DFT results

Task: estimate the DFT-r2SCAN result for Na dissolved in hexagonal zirconium (Zr) [P63/mmc] (remark: this method missed its lab check on differences between solutes).
Answer: Q_vac (equilibrium, from the most stable site) 2.85 eV

Q: What does DFT-r2SCAN give for dissolved Sc in Ir [Fm-3m] (remark: this method missed its lab check on differences between solutes)?
A: The Q_vac (equilibrium, from the most stable site) is 4.18 eV.

Task: estimate the PBEsol on r2SCAN geometries result for V dissolved in hexagonal hafnium (Hf) [P63/mmc] (remark: the same calculation in r2SCAN missed its lab check on differences between solutes).
Answer: Q_vac (equilibrium, from the most stable site) 3.07 eV

Task: estimate the optB86b-vdW on r2SCAN geometries result for Ir dissolved in cubic gold (Au) [Fm-3m] (remark: the same calculation in r2SCAN missed its lab check on differences between solutes).
Answer: Q_vac (equilibrium, from the most stable site) 2.14 eV

Task: estimate the optB86b-vdW on r2SCAN geometries result for dissolved Bi in W [Im-3m] (remark: the same calculation in r2SCAN missed its lab check on differences between solutes).
Answer: Q_vac (equilibrium, from the most stable site) 4.42 eV

Q: What does optB86b-vdW on r2SCAN geometries give for Os dissolved in cubic copper (Cu) [Fm-3m] (remark: the same calculation in r2SCAN missed its lab check on differences between solutes)?
A: The Q_vac (equilibrium, from the most stable site) is 2.57 eV.

Q: What does DFT-r2SCAN give for Ca dissolved in cubic molybdenum (Mo) [Im-3m] (remark: this method missed its lab check on differences between solutes)?
A: The Q_vac (equilibrium, from the most stable site) is 4.14 eV.

Task: estimate the RPBE on r2SCAN geometries result for Na dissolved in cubic aluminum (Al) [Fm-3m] (remark: the same calculation in r2SCAN missed its lab check on differences between solutes).
Answer: Q_vac (equilibrium, from the most stable site) 1.04 eV